tetragonal (P42/nmc) HfO2 with Be on 3.12% of the cation sites and compensating vacancies on 1.56% of the O sites, clamped to the polar phase's (111) plane at 0% biaxial strain, in its own lowest orientation, one quasi-random Hf31BeO63 cell
functional: r²SCAN
remark: not checked against measurements; the tetragonal cell is distorted, and is tetragonal only on average; the atoms moved further after the cell was relaxed, which leaves some stress
orientationally averaged ε<sub>∞</sub>: 4.63

entrance-channel complex of the gas-phase Ga(CH<sub>3</sub>)<sub>3</sub> + AlI<sub>3</sub> → Ga(CH<sub>3</sub>)<sub>2</sub>I + Al(CH<sub>3</sub>)I<sub>2</sub> exchange reaction, spin multiplicity 1
functional: r2SCAN-D4//ωB97X-D3(BJ)
remark: not checked against measurements
enthalpy relative to the separated reactants at 298 K: -38.8 kJ/mol

clean (-111)-oriented monoclinic HfO<sub>2</sub> surface, adsorbed product of the step Hf(NEtMe)4 → Hf(NEtMe)3* + NEtMe*, surface coverage 0.76 nm⁻²
functional: r2SCAN on r2SCAN+rVV10 geometries
remark: the product may have lower forms
change in vacuum level on adsorption (after minus before): -0.88 eV

clean (100) surface of TiN, surface N atom (bonded to 5 Ti, and to Ta of the adsorbate; 0.1 Å above the adsorbate-free surface's top heavy atom) beside intact adsorbed TaCl5, surface coverage 0.86 nm⁻²
functional: r2SCAN ΔSCF on r2SCAN+rVV10 geometries
remark: its lab check passed, but had no case like this
E<sub>B</sub>(N 1s) (E<sub>F</sub> = 0, calibrated to one experimental line): 397.84 eV
N 1s relative binding energy (substrate line set to zero): 0.62 eV
N 1s BE shift from the substrate line (initial-state part only): 0.59 eV
final-state contribution to the N 1s core-level shift relative to the substrate peak: 0.03 eV

Si-terminated NiSi<sub>2</sub>(111) slab with Ta substituted at one Si site 4.6 Å below the surface
functional: r2SCAN+rVV10 on rescaled rev-vdW-DF2 geometries
remark: the same calculation in rev-vdW-DF2 missed its lab check on pure metals
reaction energy ΔE for host + Ta(s) → Ta-substituted host + Si(s): 1.01 eV

InGaZnO<sub>4</sub> (IGZO) [P2/m], F-Hf pair (F<sub>i</sub>–Hf<sub>In</sub>), Ga and Zn ordered in rows, charge 0, on the In site with 6 O at 2.17 to 2.23 Å, atom: O with 1 Zn at 2.03 Å, 2 In at 2.05 to 2.21 Å, 1 Hf at 2.12 Å and 1 F at 2.27 Å, 2.1 Å from the defect
functional: PBEsol ΔSCF on r2SCAN geometries
remark: such values missed their lab check
O 1s core-level shift relative to the same site in the perfect crystal: -0.27 eV
O 1s binding energy minus its site-averaged value in the defect-free lattice: -0.51 eV

clean W(110), (cyclopentadienyl)trimethoxohafnium adsorbed on a full inhibitor layer of butanethiol (bound by BuSH → C4H9* + S* + ½ H2; 2.7 per nm²), less one molecule per cell,, 1.48 nm² surface unit cell
functional: transition-state theory on rev-vdW-DF2//r2SCAN+rVV10
remark: not checked against measurements; with estimated vibrations
E<sub>a</sub>(molecular desorption, 250 °C) in the Arrhenius rate law: 0.77 eV
log10 of the molecular desorption rate constant in s⁻¹ at 150 °C: 9.1
log10 of the molecular desorption rate constant in s⁻¹ at 250 °C: 10.9
log10 of the molecular desorption rate constant in s⁻¹ at 350 °C: 12.1

gas-phase electron-impact dissociative ionization ZnCl(NC<sub>4</sub>H<sub>8</sub>) + e⁻ → Cl⁺ + Zn(NC<sub>4</sub>H<sub>8</sub>) + 2e⁻, ligand: pyrrolidino
functional: PBE0-D3(BJ)//ωB97X-D3(BJ)
remark: not checked against measurements
thermochemical reaction threshold ΔE(0 K): 17.49 eV

antipolar Pbca phase of HfO<sub>2</sub> with Sc and Nb substituted on 12.5% and 12.5% of the cation sites, respectively, stress-free, Hf<sub>24</sub>Sc<sub>4</sub>Nb<sub>4</sub>O<sub>64</sub> SQS supercell, one configuration
functional: HSE06 on r2SCAN+rVV10 geometries
remark: not checked against measurements
calculated electronic band gap (counting any defect levels): 4.52 eV

gas-phase ion-pair formation e⁻ + HF → F⁻ + H⁺ + e⁻
functional: ωB97M-V//ωB97X-D3(BJ)
remark: not checked against measurements
thermochemical reaction threshold ΔE(0 K): 15.86 eV

interstitial Ga atom in a-SiC:H with 42% H, E<sub>F</sub> = (E<sub>VBM</sub> + E<sub>CBM</sub>)/2
functional: r²SCAN
remark: not checked against measurements; the glass is a bond-switching model; no lower charge was tried
thermodynamically stable charge state: 0.00 e

VCoB<sub>3</sub> [Cmcm], geometry optimized at the r²SCAN level, axis convention c < a < b
functional: HSE06 + Boltzmann transport with a constant mean free path
remark: not checked against measurements
transverse Lorentz-force magnetoresistance Δρ/ρ (mean over three axes, B × MFP = 100 T nm): 0.81 %
transverse Lorentz-force magnetoresistance Δρ/ρ (mean over three axes, B × MFP = 1000 T nm): 29 %
three-axis-averaged longitudinal orbital magnetoresistance at Bλ = 100 T·nm: 0.37 %
three-axis-averaged longitudinal orbital magnetoresistance at Bλ = 1000 T·nm: 11 %